Ra-Ag-Au compound RaAg2Au4 (#58) by r2SCAN -> ΔE_f -0.34 eV/atom
ZnSc2S4 thiospinel by r2SCAN+rVV10 -> ΔE_f -1.86 eV/atom